Computed values

Formula; Space group; System; Theory; Remark; Result
AuAl8; I4/mmm; (001) surface, 6.0 Å film; MGGAC; doubtful; density of states within about 0.2 eV of the Fermi energy 0.363 states/eV per atom
Ag3Pd; -; thin film exposing the (100) face, about 12 Å thick ({0001} on the underlying hexagonal axes), with Au for the outermost Ag; r2SCAN; -; density of states within about 0.2 eV of the Fermi energy 0.259 states/eV per atom
CuInSn; P42/mmc; (101) surface, 7.3 Å film; PBEsol; -; density of states within about 0.2 eV of the Fermi energy 0.385 states/eV per atom
Nb5Mo4Ru; P4/mmm; (101) surface, 12.5 Å film; r2SCAN; -; density of states within about 0.2 eV of the Fermi energy 0.771 states/eV per atom
hexagonal B6MgSc2; P6/mmm; (10-10) surface plane, 18.6 Å film; PBEsol; -; density of states within about 0.2 eV of the Fermi energy 0.230 states/eV per atom
tetragonal MoNb3Ru2; P4/mmm; (110) surface plane, 9.0 Å film; r2SCAN; doubtful; density of states within about 0.2 eV of the Fermi energy 0.803 states/eV per atom
orthorhombic Au2GeSb; Pmmn; (100) surface plane, 12.5 Å film; r2SCAN; -; density of states within about 0.2 eV of the Fermi energy 0.411 states/eV per atom
orthorhombic AuCaSr2; Pnma; (010) surface plane, 10.3 Å film; r2SCAN; -; density of states within about 0.2 eV of the Fermi energy 0.875 states/eV per atom
cubic Ni2ScZr; Fm-3m; -; OFR2; -; "density of states within about 0.2 eV of the Fermi energy 0.857 states/eV per atom; mean Fermi speed 3.909 10⁵ m/s"
rhombohedral Ca4PdPt2; R-3m; (0001) surface plane, 7.9 Å film; r2SCAN; -; density of states within about 0.2 eV of the Fermi energy 0.340 states/eV per atom
RuIr; P-6m2; -; GAM; -; density of states within about 0.2 eV of the Fermi energy 0.972 states/eV per atom
tetragonal Pt3Ru4; I4/mmm; -; HSE06; -; density of states within about 0.2 eV of the Fermi energy 0.626 states/eV per atom
BaPt2Zn4; -; (100) film, about 8 Å thick (on the ordered crystal's own axes), with Ga for the outermost Zn; HSEsol; -; density of states within about 0.2 eV of the Fermi energy 0.299 states/eV per atom
tetragonal IrPtRh2; P4/mmm; -; r2SCAN; -; "density of states within about 0.2 eV of the Fermi energy 1.030 states/eV per atom; mean Fermi speed 4.916 10⁵ m/s"
BaCu2Ga5; Immm; (010) surface, 10.6 Å film; PBEsol; -; density of states within about 0.2 eV of the Fermi energy 0.329 states/eV per atom
tetragonal FeNiZn2; P4/mmm; (110) surface plane, 5.5 Å film; HSE12s; -; "density of states within about 0.2 eV of the Fermi energy 0.362 states/eV per atom; DOS spin polarization near E_F -23.82 %; largest single-site spin moment (m_max) 3.362 Bohr magnetons"